[r²SCAN] Ti6MnRu5 in Immm, (1 2 3)-oriented surface, non-spin-polarized: work function = 4.53 eV
[r²SCAN] PaZn3 in P63/mmc, (10-10)-oriented surface: work function = 4.17 eV
[r²SCAN] MnFeB3 in Cmcm, (1 7 0)-oriented surface: work function = 4.45 eV
[r²SCAN] pyrite CuS2, (2 0 1)-oriented surface: work function = 5.36 eV
[r²SCAN] MoNiSi in Pnma, (2 1 0)-oriented surface, non-spin-polarized: work function = 4.87 eV
[r²SCAN] Zr2MoO6 in C2/m, (0 1 -1)-oriented surface: work function = 4.63 eV
[r²SCAN] Cr2VO6 in P42/mnm, (110) surface: work function = 6.12 eV
[r²SCAN+rVV10] Th3B2N3 in Cmmm, (1 1 1)-oriented surface: work function = 2.31 eV
[r²SCAN] VCoB3 in Cmcm, (0 1 0)-oriented surface, non-spin-polarized: work function = 5.08 eV
[r²SCAN] Ti2Ni in I4/mmm, (1 0 2)-oriented surface, non-spin-polarized: work function = 3.72 eV
[r²SCAN] V2RuN in P63/mmc, (10-10) surface: work function = 4.37 eV
[PBEsol] La3Ge in P42/n, (1 3 0)-oriented surface: work function = 2.92 eV
[r²SCAN] BaPd2InSn in P4/nmm, (2 0 1)-oriented surface: work function = 3.28 eV
[r²SCAN] Ti4Co4Ge7 in I4/mmm, (1 1 0)-oriented surface, non-spin-polarized: work function = 4.75 eV
[r²SCAN] Sc2Au in Pnma, (0 0 1)-oriented surface: work function = 3.02 eV
[r²SCAN] LiPdH3 in Pm-3m, (211) surface: work function = 4.28 eV
[r²SCAN] TiRh8 in I4/mmm, (2 1 1)-oriented surface: work function = 4.60 eV
[r²SCAN] Ti5SnSb2 in I4/mcm, (1 1 2)-oriented surface: work function = 3.71 eV
[r²SCAN] LaCo2GeN in Cmcm, (110) surface: work function = 2.51 eV
[r²SCAN] Ni4Au2Si7 in C2/m, (1 0 0)-oriented surface, non-spin-polarized: work function = 4.87 eV
[r²SCAN] Zr5S2 in C2/c, (3 1 0)-oriented surface: work function = 3.43 eV
[r²SCAN] Mn3Pt5 in Cmmm, (110) surface: work function = 4.37 eV
[r²SCAN] CaNi2Zn3 in P6/mmm, (10-10)-oriented surface, non-spin-polarized: work function = 3.90 eV
[r²SCAN] A15 Mo3Sn in Pm-3n, (210) surface: work function = 4.35 eV
[r²SCAN+rVV10] LaNiAs2 in P4/nmm, (1 0 0)-oriented surface, non-spin-polarized: work function = 3.62 eV
[r²SCAN] AuGa2 in Fm-3m, (100) surface: work function = 4.62 eV
[r²SCAN+rVV10] nickeline (NiAs), (11-20)-oriented surface, non-spin-polarized: work function = 5.00 eV
[r²SCAN] Zr5HgPb3 in P63/mcm, (0001) surface: work function = 3.49 eV
[r²SCAN] CuAl2-type FeSn2, (1 0 1)-oriented surface: work function = 4.29 eV
[r²SCAN] HgIn2Te2 in P21/m, (0 0 1)-oriented surface, alternative slab cut: work function = 4.30 eV
[r²SCAN] GdGaSn2 in Cmcm, (131) surface: work function = 3.83 eV
[r²SCAN] TaCu3 in Fm-3m, (1 1 0)-oriented surface: work function = 4.58 eV